Compound	Space group	System	Theory	Remark	Result
W5TiNi2	P-4m2	-	PET-OMat-S (machine-learned potential)	-	C44 69.53 GPa; Poisson's ratio ν_H in the Hill approximation 0.322; polycrystalline longitudinal sound velocity 5.016 km/s; transverse sound velocity v_t of the polycrystalline aggregate 2.569 km/s; Θ_D (elastic) 348.5 K
CoMn2TiO6	R3	-	DFT-PBEsol	doubtful: differences from other cells or methods may come from unequal k-meshes, smearings or other settings	C44 21.36 GPa
LaZrN2	R-3m	-	PET-MAD-S 1.6 (machine-learned potential)	-	C44 121.3 GPa; Poisson's ratio ν_H in the Hill approximation 0.227; polycrystalline longitudinal sound velocity 6.524 km/s; transverse sound velocity v_t of the polycrystalline aggregate 3.879 km/s; Θ_D (elastic) 522.9 K
ZrNi7	P-6m2	-	EAM (force field)	-	C44 45.61 GPa; Poisson's ratio ν_H in the Hill approximation 0.329; polycrystalline longitudinal sound velocity 5.233 km/s; transverse sound velocity v_t of the polycrystalline aggregate 2.641 km/s; Θ_D (elastic) 386.9 K
Fe6GaSi	R-3m	-	PET-OMat-S (machine-learned potential)	-	C44 57.08 GPa; Poisson's ratio ν_H in the Hill approximation 0.326; polycrystalline longitudinal sound velocity 5.625 km/s; transverse sound velocity v_t of the polycrystalline aggregate 2.856 km/s; Θ_D (elastic) 423.9 K
Cd4HgSTe4	R3m	-	DFT-PBEsol	-	C44 12.35 GPa; Poisson's ratio ν_H in the Hill approximation 0.354; polycrystalline longitudinal sound velocity 3.184 km/s; transverse sound velocity v_t of the polycrystalline aggregate 1.513 km/s; Θ_D (elastic) 159.2 K
CS2	P42/mnm	at 0.5 GPa	PET-OMAD-S+D3(BJ) (machine-learned potential)	-	C44 5.45 GPa; Poisson's ratio ν_H in the Hill approximation 0.320
LiLuNiSi	F-43m	-	DFT-r2SCAN	-	C44 63.59 GPa; Poisson's ratio ν_H in the Hill approximation 0.261; polycrystalline longitudinal sound velocity 4.954 km/s; transverse sound velocity v_t of the polycrystalline aggregate 2.816 km/s; Θ_D (elastic) 385.6 K
Mo2ZnC	R3m	-	PET-OMAD-S (machine-learned potential)	-	C44 103.0 GPa; Poisson's ratio ν_H in the Hill approximation 0.273; polycrystalline longitudinal sound velocity 5.833 km/s; transverse sound velocity v_t of the polycrystalline aggregate 3.261 km/s; Θ_D (elastic) 460.4 K
Ta4Ru3	P6/mmm	-	MACE-MPA-0 (machine-learned potential)	-	C44 28.78 GPa; Poisson's ratio ν_H in the Hill approximation 0.401; polycrystalline longitudinal sound velocity 4.504 km/s; transverse sound velocity v_t of the polycrystalline aggregate 1.830 km/s; Θ_D (elastic) 242.7 K
FeCo4Zn2Sn	P4/mmm	-	MACE-MPA-0 (machine-learned potential)	-	C44 108.9 GPa; Poisson's ratio ν_H in the Hill approximation 0.345; polycrystalline longitudinal sound velocity 5.344 km/s; transverse sound velocity v_t of the polycrystalline aggregate 2.598 km/s; Θ_D (elastic) 372.8 K
Ir2Te	P6_3/mmc	constrained to the Pt2Te lattice	SevenNet-l3i5 (machine-learned potential)	-	C44 38.38 GPa; Poisson's ratio ν_H in the Hill approximation 0.398; polycrystalline longitudinal sound velocity 3.853 km/s; transverse sound velocity v_t of the polycrystalline aggregate 1.584 km/s; Θ_D (elastic) 196.1 K
InAlSbAs	P3m1	-	DFT (LDA)	-	C44 23.10 GPa; Poisson's ratio ν_H in the Hill approximation 0.285; empirically estimated Vickers hardness 4.367 GPa; polycrystalline longitudinal sound velocity 4.370 km/s; transverse sound velocity v_t of the polycrystalline aggregate 2.397 km/s; Θ_D (elastic) 262.3 K
Cs4K2SbP	P-6m2	-	PET-MAD-S 1.6 (machine-learned potential)	-	C44 6.42 GPa; Poisson's ratio ν_H in the Hill approximation 0.278; polycrystalline longitudinal sound velocity 2.430 km/s; transverse sound velocity v_t of the polycrystalline aggregate 1.348 km/s; Θ_D (elastic) 124.2 K
NiCu6	R-3	-	EAM (force field)	-	C44 47.55 GPa; Poisson's ratio ν_H in the Hill approximation 0.321; polycrystalline longitudinal sound velocity 4.844 km/s; transverse sound velocity v_t of the polycrystalline aggregate 2.485 km/s; Θ_D (elastic) 365.0 K
MgNi2Zn3Si2	P3m1	-	PET-OMat-S (machine-learned potential)	-	C44 46.33 GPa; Poisson's ratio ν_H in the Hill approximation 0.269; polycrystalline longitudinal sound velocity 5.547 km/s; transverse sound velocity v_t of the polycrystalline aggregate 3.118 km/s; Θ_D (elastic) 427.6 K
NaGeP	P6_3mc	-	PET-MAD-S 1.6 (machine-learned potential)	-	C44 20.42 GPa; Poisson's ratio ν_H in the Hill approximation 0.226; polycrystalline longitudinal sound velocity 4.971 km/s; transverse sound velocity v_t of the polycrystalline aggregate 2.957 km/s; Θ_D (elastic) 351.4 K
ZnNi2Br6	P-31m	-	rVV10	-	C44 6.02 GPa; highest spin moment of any atom 1.408 μB; Poisson's ratio ν_H in the Hill approximation 0.296
Ni5GeSi	P4/mmm	-	PET-OMat-S (machine-learned potential)	-	C44 107.0 GPa; Poisson's ratio ν_H in the Hill approximation 0.315; polycrystalline longitudinal sound velocity 6.023 km/s; transverse sound velocity v_t of the polycrystalline aggregate 3.128 km/s; Θ_D (elastic) 458.0 K
LaAu4Al3	P4/mmm	constrained to the LaAu4Ga3 lattice	DFT-PBEsol	-	C44 22.44 GPa; Poisson's ratio ν_H in the Hill approximation 0.384; polycrystalline longitudinal sound velocity 3.631 km/s; transverse sound velocity v_t of the polycrystalline aggregate 1.575 km/s; Θ_D (elastic) 196.4 K
GaAlPSb	P3m1	-	DFT-PBEsol	-	C44 27.47 GPa; Poisson's ratio ν_H in the Hill approximation 0.275; empirically estimated Vickers hardness 4.955 GPa; polycrystalline longitudinal sound velocity 5.003 km/s; transverse sound velocity v_t of the polycrystalline aggregate 2.788 km/s; Θ_D (elastic) 318.1 K
Sr2IrH5	I4mm	-	MACE-MPA-0 (machine-learned potential)	-	C44 22.20 GPa; Poisson's ratio ν_H in the Hill approximation 0.277; polycrystalline longitudinal sound velocity 3.868 km/s; transverse sound velocity v_t of the polycrystalline aggregate 2.149 km/s; Θ_D (elastic) 295.1 K
Sr2UMgO6	Fm-3m	-	PBEsol+U	-	C44 54.47 GPa; Poisson's ratio ν_H in the Hill approximation 0.295; polycrystalline longitudinal sound velocity 5.532 km/s; transverse sound velocity v_t of the polycrystalline aggregate 2.985 km/s; Θ_D (elastic) 413.5 K
Au2Mg	P6_3/mmc	-	SevenNet-l3i5 (machine-learned potential)	-	C44 4.58 GPa; Poisson's ratio ν_H in the Hill approximation 0.449; polycrystalline longitudinal sound velocity 2.895 km/s; transverse sound velocity v_t of the polycrystalline aggregate 0.878 km/s; Θ_D (elastic) 113.8 K
RbLi2LaCl6	R-3	-	SevenNet-l3i5 (machine-learned potential)	-	C44 4.46 GPa; Poisson's ratio ν_H in the Hill approximation 0.309; polycrystalline longitudinal sound velocity 2.978 km/s; transverse sound velocity v_t of the polycrystalline aggregate 1.566 km/s; Θ_D (elastic) 164.6 K
MgCd3S4	R-3m	-	SevenNet-l3i5 (machine-learned potential)	-	C44 27.73 GPa; Poisson's ratio ν_H in the Hill approximation 0.316; polycrystalline longitudinal sound velocity 4.731 km/s; transverse sound velocity v_t of the polycrystalline aggregate 2.454 km/s; Θ_D (elastic) 300.4 K
Ag8Ga	I4/mmm	-	MACE-MPA-0 (machine-learned potential)	-	C44 35.37 GPa; Poisson's ratio ν_H in the Hill approximation 0.370; polycrystalline longitudinal sound velocity 3.311 km/s; transverse sound velocity v_t of the polycrystalline aggregate 1.505 km/s; Θ_D (elastic) 193.3 K
Al4B2As5Sb	P3m1	constrained to the Ga4B2As5Sb lattice	SevenNet-0 (machine-learned potential)	-	C44 21.88 GPa; Poisson's ratio ν_H in the Hill approximation 0.328; polycrystalline longitudinal sound velocity 5.022 km/s; transverse sound velocity v_t of the polycrystalline aggregate 2.539 km/s; Θ_D (elastic) 308.8 K
Sc3Al2N5	I-4m2	-	PET-MAD-S 1.6 (machine-learned potential)	-	C44 75.60 GPa; Poisson's ratio ν_H in the Hill approximation 0.325; polycrystalline longitudinal sound velocity 8.568 km/s; transverse sound velocity v_t of the polycrystalline aggregate 4.362 km/s; Θ_D (elastic) 623.6 K
Sr2CdH6	I4/mmm	-	SevenNet-l3i5 (machine-learned potential)	doubtful: it relaxed to a cell whose proportions differ from the given one's by over 8%	C44 25.97 GPa; Poisson's ratio ν_H in the Hill approximation 0.258; polycrystalline longitudinal sound velocity 3.989 km/s; transverse sound velocity v_t of the polycrystalline aggregate 2.279 km/s; Θ_D (elastic) 319.0 K
FeIr6Cu	P4/mmm	-	DFT (LDA)	doubtful	C44 208.6 GPa; Poisson's ratio ν_H in the Hill approximation 0.282; polycrystalline longitudinal sound velocity 5.492 km/s; transverse sound velocity v_t of the polycrystalline aggregate 3.026 km/s; Θ_D (elastic) 425.9 K
Zn6S3Se2Te	R3m	-	PET-OMat-S (machine-learned potential)	-	C44 23.85 GPa; Poisson's ratio ν_H in the Hill approximation 0.291; polycrystalline longitudinal sound velocity 4.504 km/s; transverse sound velocity v_t of the polycrystalline aggregate 2.447 km/s; Θ_D (elastic) 286.6 K